DFT results

Compound & Case & Functional & Remark & Reaction energy for uptake of the ligand [eV] \\
\hline
amorphous HfO$_2$ film surface carrying 6.7 fluorine atoms per nm² & reaction Hf* + CO(g) → Hf(CO)* at a top Hf atom (originally bonded to 5 F and 1 O), in-plane supercell area: 1.19 nm2 & HSE06-D3(BJ)//r2SCAN+rVV10 & not checked against measurements; a state may be metastable; one patch of a glass that a learned potential made; the surface is metastable, as it has a lower form & -0.34 \\
α-AlF$_3$(01-12), five-coordinated site & reaction AlI* + F* + SiI4(g) → AlI2* + SiFI3(g) at a top Al atom (originally bonded to 5 F), in-plane supercell area: 1.92 nm2 & RPBE//r2SCAN+rVV10 & not checked against measurements; a state may be metastable & 0.98 \\
α-Al$_2$O$_3$(0001) slab with a fluorinated surface holding 15.3 F per nm² & reaction Al* + F* + HI(g) → AlI* + HF(g) at a top Al atom (originally bonded to 3 O and 3 F), in-plane supercell area: 1.37 nm2 & HSE06-D3(BJ)//r2SCAN+rVV10 & not checked against measurements & 1.54 \\